1. tetragonal bismuth oxyiodide [P4/nmm, tetragonal]: r²SCAN+rVV10 calculated smallest direct bandgap minus fundamental bandgap of an isolated layer 0.42 eV, monolayer ionization potential 6.59 eV, vacuum level offset ΔE_vac between the two sides of an isolated layer 0.00 eV, calculated band gap increase from bulk to freestanding monolayer 0.02 eV, 2D magnetization M2D of a freestanding layer 0 μB per nm²
2. molybdenum sulfide selenide [P3m1, trigonal]: optB86b-vdW calculated smallest direct bandgap minus fundamental bandgap of an isolated layer 0.00 eV, monolayer ionization potential 5.81 eV, vacuum level offset ΔE_vac between the two sides of an isolated layer 0.74 eV, calculated band gap increase from bulk to freestanding monolayer 1.54 eV, 2D magnetization M2D of a freestanding layer 0 μB per nm²
3. Al₂ClFO₂ [P2₁/m, monoclinic]: vdW-DF-cx calculated smallest direct bandgap minus fundamental bandgap of an isolated layer 0.00 eV, monolayer ionization potential 8.10 eV, vacuum level offset ΔE_vac between the two sides of an isolated layer 0.00 eV, calculated band gap increase from bulk to freestanding monolayer 0.06 eV, 2D magnetization M2D of a freestanding layer 0 μB per nm²
4. GaIO [Pca2₁, orthorhombic]: r²SCAN+D4 calculated smallest direct bandgap minus fundamental bandgap of an isolated layer 0.06 eV, monolayer ionization potential 5.74 eV, vacuum level offset ΔE_vac between the two sides of an isolated layer 0.00 eV, calculated band gap increase from bulk to freestanding monolayer 0.28 eV, 2D magnetization M2D of a freestanding layer 0 μB per nm²
5. ZrH2Si2O5 [C2]: r²SCAN+rVV10 calculated smallest direct bandgap minus fundamental bandgap of an isolated layer 0.00 eV, monolayer ionization potential 8.03 eV, vacuum level offset ΔE_vac between the two sides of an isolated layer 0.00 eV, calculated band gap increase from bulk to freestanding monolayer 0.44 eV, 2D magnetization M2D of a freestanding layer 0 μB per nm²
6. BeClH [P2₁/c, monoclinic]: r²SCAN+rVV10 calculated smallest direct bandgap minus fundamental bandgap of an isolated layer 0.11 eV, monolayer ionization potential 7.79 eV, vacuum level offset ΔE_vac between the two sides of an isolated layer 0.00 eV, calculated band gap increase from bulk to freestanding monolayer 0.23 eV, 2D magnetization M2D of a freestanding layer 0 μB per nm²
7. AlCl₂F [Immm, orthorhombic]: optB86b-vdW calculated smallest direct bandgap minus fundamental bandgap of an isolated layer 0.00 eV, monolayer ionization potential 7.86 eV, vacuum level offset ΔE_vac between the two sides of an isolated layer 0.00 eV, calculated band gap increase from bulk to freestanding monolayer 0.08 eV, 2D magnetization M2D of a freestanding layer 0 μB per nm²
8. HS₂Ta [P3m1, trigonal]: GGA-PBE calculated smallest direct bandgap minus fundamental bandgap of an isolated layer 0.30 eV, monolayer ionization potential 3.85 eV, vacuum level offset ΔE_vac between the two sides of an isolated layer 3.64 eV, calculated band gap increase from bulk to freestanding monolayer 0.58 eV, 2D magnetization M2D of a freestanding layer 0 μB per nm²
9. InOCl [Pmmn]: vdW-DF3-opt2 calculated smallest direct bandgap minus fundamental bandgap of an isolated layer 0.22 eV, monolayer ionization potential 7.89 eV, vacuum level offset ΔE_vac between the two sides of an isolated layer 0.00 eV, calculated band gap increase from bulk to freestanding monolayer 0.33 eV, 2D magnetization M2D of a freestanding layer 0 μB per nm²
10. aluminum oxychloride [Pmmn, orthorhombic]: r²SCAN+rVV10 calculated smallest direct bandgap minus fundamental bandgap of an isolated layer 0.29 eV, monolayer ionization potential 8.23 eV, vacuum level offset ΔE_vac between the two sides of an isolated layer 0.00 eV, calculated band gap increase from bulk to freestanding monolayer 0.20 eV, 2D magnetization M2D of a freestanding layer 0 μB per nm²
11. Bi3Sb [Pnma], orbitals: Bi Sb: r²SCAN+D4 calculated smallest direct bandgap minus fundamental bandgap of an isolated layer 0.02 eV, monolayer ionization potential 3.95 eV, vacuum level offset ΔE_vac between the two sides of an isolated layer 0.00 eV, calculated band gap increase from bulk to freestanding monolayer 0.09 eV, 2D magnetization M2D of a freestanding layer 0 μB per nm²
12. PdV₂Br₆ (palladium vanadium bromide) [P3̄1m, trigonal]: r²SCAN+U+rVV10 calculated smallest direct bandgap minus fundamental bandgap of an isolated layer 0.00 eV, monolayer ionization potential 5.94 eV, vacuum level offset ΔE_vac between the two sides of an isolated layer 0.00 eV, calculated band gap increase from bulk to freestanding monolayer 0.03 eV, 2D magnetization M2D of a freestanding layer 10.6 μB per nm²
13. AgP₃Se₆ [R3, rhombohedral]: r²SCAN+rVV10 calculated smallest direct bandgap minus fundamental bandgap of an isolated layer 0.11 eV, monolayer ionization potential 5.62 eV, vacuum level offset ΔE_vac between the two sides of an isolated layer 0.00 eV, calculated band gap increase from bulk to freestanding monolayer 0.35 eV, 2D magnetization M2D of a freestanding layer 0 μB per nm²
14. AuBrSe [P2₁/c, monoclinic]: r²SCAN+D4 calculated smallest direct bandgap minus fundamental bandgap of an isolated layer 0.00 eV, monolayer ionization potential 7.22 eV, vacuum level offset ΔE_vac between the two sides of an isolated layer 0.00 eV, calculated band gap increase from bulk to freestanding monolayer 0.08 eV, 2D magnetization M2D of a freestanding layer 0 μB per nm²
15. Bi2ZnTe4 [R3m]: r²SCAN+rVV10 calculated smallest direct bandgap minus fundamental bandgap of an isolated layer 0.00 eV, monolayer ionization potential 5.50 eV, vacuum level offset ΔE_vac between the two sides of an isolated layer 1.20 eV, calculated band gap increase from bulk to freestanding monolayer -0.04 eV, 2D magnetization M2D of a freestanding layer 0 μB per nm²
16. AlZrO2N [P3m1]: rev-vdW-DF2 calculated smallest direct bandgap minus fundamental bandgap of an isolated layer 0.00 eV, monolayer ionization potential 6.04 eV, vacuum level offset ΔE_vac between the two sides of an isolated layer 2.09 eV, calculated band gap increase from bulk to freestanding monolayer -0.61 eV, 2D magnetization M2D of a freestanding layer 0 μB per nm²